First-principles data

NbSiSb [P4/nmm, tetragonal] was studied in r²SCAN+SOC, where its formation energy equals -0.5 eV/atom.
Mg4CdHg5Te10 [C2, monoclinic] was studied in PBEsol, where its formation energy equals -0.4 eV/atom.
Within PBEsol, MnFe2Ni2 [R-3m, rhombohedral] is found to have a formation energy of 0.1 eV/atom.
BaLaNO [Pca2_1, orthorhombic] was studied in MS1 (remark: doubtful: it includes the strain energy of another functional's geometry), where its formation energy equals -2.0 eV/atom.
Within PBEsol, CrPt2Ni [P4/mmm, tetragonal] is found to have a formation energy of -0.2 eV/atom.
Within PET-MAD-S 1.6 (machine-learned potential), Sc5Cu4Al [P4/mmm, tetragonal] is found to have a formation energy of -0.3 eV/atom.
Within PET-MAD-S 1.6 (machine-learned potential), CsRb3Tl2Cl10 [Pmm2, orthorhombic] is found to have a formation energy of -1.6 eV/atom.
Within vdW-DF, SrPdAgAs2 [P4/nmm, tetragonal] (remark: doubtful: it includes the strain energy of another functional's geometry) is found to have a formation energy of -0.6 eV/atom.
Ca4Ag2AuBi [R-3m, rhombohedral] was studied in SOGGA, where its formation energy equals -0.5 eV/atom.
Within HSE06, Ti2PtSi2 [P4/mbm, tetragonal] (remark: doubtful: it includes the strain energy of another functional's geometry) is found to have a formation energy of -1.0 eV/atom.
Within r2SCAN, Sn3Mg2Se2Te3 [Immm, orthorhombic] is found to have a formation energy of -0.6 eV/atom.
Within PET-OMat-S (machine-learned potential), Pt4Al5In [Cm, monoclinic] is found to have a formation energy of -0.9 eV/atom.
Sc3HfO6 [P2_1/m, monoclinic] was studied in r2SCAN, where its formation energy equals -3.7 eV/atom.
Within HSE06, Ba3Sr3Sn2PbGe3 [C2, monoclinic] (remark: doubtful: it includes the strain energy of another functional's geometry) is found to have a formation energy of -0.7 eV/atom.
Within WC, BaCuO4 [P-1] is found to have a formation energy of -1.3 eV/atom.
CaIrP [P213] was studied in PET-MAD-S 1.6 (machine-learned potential), where its formation energy equals -1.1 eV/atom.
Na3LiWO5 [P-1, triclinic] was studied in r²SCAN+D3(BJ), where its formation energy equals -2.3 eV/atom.
CaCuIn [P-62m] was studied in r²SCAN-L (remark: doubtful: it includes the strain energy of another functional's geometry), where its formation energy equals -0.3 eV/atom.
Within optPBE-vdW, Sc3ZrO [Cm, monoclinic] is found to have a formation energy of -1.3 eV/atom.
Within r2SCAN, LaYInGa [P4mm] is found to have a formation energy of -0.6 eV/atom.
TlCdF2Br [P4mm, tetragonal] was studied in r²SCAN+rVV10, where its formation energy equals -1.9 eV/atom.
CsHg2TlTe4 [I222, orthorhombic] was studied in PBEsol+D3(BJ) (remark: doubtful: it relaxed to a cell whose proportions differ from the given one's by over 8%), where its formation energy equals -0.2 eV/atom.
Ca4Cu2SO5 [C2/m, monoclinic] was studied in r2SCAN, where its formation energy equals -2.2 eV/atom.
SrCaNiZn [R3m, rhombohedral] was studied in PBEsol, where its formation energy equals -0.2 eV/atom.
Within r²SCAN+rVV10, Pb8Cd2SeS5Te4 [Cm, monoclinic] (remark: doubtful: it includes the strain energy of another functional's geometry) is found to have a formation energy of -0.6 eV/atom.
Within PBEsol, Ba2PbF6 [Immm, orthorhombic] is found to have a formation energy of -3.4 eV/atom.
BaAg2Bi2 [P2_1/m, monoclinic] was studied in PBEsol, where its formation energy equals -0.4 eV/atom.
Mn3Ir2Se8 [C2/m] was studied in MACE-MPA-0 (machine-learned potential) (remark: not the ground state), where its formation energy equals -0.4 eV/atom.
Within r2SCAN, BaAuSbSe3 [P2_1/m, monoclinic] is found to have a formation energy of -0.9 eV/atom.
LiSrHTa2O7 [Ama2] was studied in r2SCAN, where its formation energy equals -2.9 eV/atom.
Within HSE06, Mg4Cd4S4Te3Se [I4/mmm, tetragonal] is found to have a formation energy of -0.8 eV/atom.
Within OFR2, YSc2WHf3N8 [C2/m] (remark: doubtful: it includes the strain energy of another functional's geometry) is found to have a formation energy of -1.8 eV/atom.